crystal	symmetry	theory	result
La2Ni6B	R-3m	r²SCAN	La 5d PDOS at EF (states/eV/La atom) 0.16; La 4f PDOS at EF (states/eV/La atom) 0.032; Ni 3d PDOS at EF (states/eV/Ni atom) 0.25; B 2p PDOS at EF (states/eV/B atom) 0.42
Sc6NbAl3	#11	r²SCAN	Sc 3d PDOS at EF (states/eV/Sc atom) 0.94; Nb 4d PDOS at EF (states/eV/Nb atom) 0.97; Al 3p PDOS at EF (states/eV/Al atom) 0.27
Sr2SiN2	Cmce	r²SCAN	Sr 4d PDOS at EF (states/eV/Sr atom) 0.034; Si 3p PDOS at EF (states/eV/Si atom) 0.072; N 2p PDOS at EF (states/eV/N atom) 0.036
Rh2FeAl	P4/mmm	r²SCAN	Rh 4d PDOS at EF (states/eV/Rh atom) 0.32; Fe 3d PDOS at EF (states/eV/Fe atom) 0.31; Al 3p PDOS at EF (states/eV/Al atom) 0.059
Ni5GaAl2	#139	r²SCAN	Ni 3d PDOS at EF (states/eV/Ni atom) 0.71; Ga 4s PDOS at EF (states/eV/Ga atom) 0.053; Ga 4p PDOS at EF (states/eV/Ga atom) 0.34; Al 3p PDOS at EF (states/eV/Al atom) 0.24
LaY2SnC	#123	r²SCAN	La 5d PDOS at EF (states/eV/La atom) 0.66; La 4f PDOS at EF (states/eV/La atom) 0.064; Y 4d PDOS at EF (states/eV/Y atom) 0.67; Sn 5s PDOS at EF (states/eV/Sn atom) 0.012; Sn 5p PDOS at EF (states/eV/Sn atom) 0.062; C 2p PDOS at EF (states/eV/C atom) 0.075
Sr2MnFeO6	#225	r²SCAN+U	Sr 4d PDOS at EF (states/eV/Sr atom) 0.019; Mn 3d PDOS at EF (states/eV/Mn atom) 0.080; Fe 3d PDOS at EF (states/eV/Fe atom) 0.18; O 2p PDOS at EF (states/eV/O atom) 0.46
Ti2MnNiRh2Al2	#115	r²SCAN	Ti 3d PDOS at EF (states/eV/Ti atom) 0.33; Mn 3d PDOS at EF (states/eV/Mn atom) 0.38; Ni 3d PDOS at EF (states/eV/Ni atom) 0.72; Rh 4d PDOS at EF (states/eV/Rh atom) 0.28; Al 3p PDOS at EF (states/eV/Al atom) 0.17
MgCu9Sb2	#166	r²SCAN	Cu 3d PDOS at EF (states/eV/Cu atom) 0.075; Sb 5s PDOS at EF (states/eV/Sb atom) 0.022; Sb 5p PDOS at EF (states/eV/Sb atom) 0.42
Sr3Ga2Si	Pnma	r²SCAN	Sr 4d PDOS at EF (states/eV/Sr atom) 0.58; Ga 4s PDOS at EF (states/eV/Ga atom) 0.026; Ga 4p PDOS at EF (states/eV/Ga atom) 0.57; Si 3p PDOS at EF (states/eV/Si atom) 0.33
CuHfSnS4	#74	r²SCAN	Cu 3d PDOS at EF (states/eV/Cu atom) 0.078; Hf 5d PDOS at EF (states/eV/Hf atom) 0.55; Sn 5s PDOS at EF (states/eV/Sn atom) 0.50; Sn 5p PDOS at EF (states/eV/Sn atom) 0.025; S 3p PDOS at EF (states/eV/S atom) 0.15
ThTcAl	#62	r²SCAN	Th 6d PDOS at EF (states/eV/Th atom) 0.39; Th 5f PDOS at EF (states/eV/Th atom) 0.13; Tc 4d PDOS at EF (states/eV/Tc atom) 0.42; Al 3p PDOS at EF (states/eV/Al atom) 0.21
MgTi4GaC2	#187	r²SCAN	Ti 3d PDOS at EF (states/eV/Ti atom) 0.70; Ga 4s PDOS at EF (states/eV/Ga atom) 0.026; Ga 4p PDOS at EF (states/eV/Ga atom) 0.16; C 2p PDOS at EF (states/eV/C atom) 0.050
CuGaCrSe4	#91	r²SCAN	Cu 3d PDOS at EF (states/eV/Cu atom) 0.69; Ga 4s PDOS at EF (states/eV/Ga atom) 0.008; Ga 4p PDOS at EF (states/eV/Ga atom) 0.055; Cr 3d PDOS at EF (states/eV/Cr atom) 0.31; Se 4p PDOS at EF (states/eV/Se atom) 0.65
LaMg2Al2	#139	r²SCAN	La 5d PDOS at EF (states/eV/La atom) 0.69; La 4f PDOS at EF (states/eV/La atom) 0.052; Al 3p PDOS at EF (states/eV/Al atom) 0.31
SrRh2Sb2	#12	r²SCAN	Sr 4d PDOS at EF (states/eV/Sr atom) 0.21; Rh 4d PDOS at EF (states/eV/Rh atom) 0.42; Sb 5s PDOS at EF (states/eV/Sb atom) 0.038; Sb 5p PDOS at EF (states/eV/Sb atom) 0.28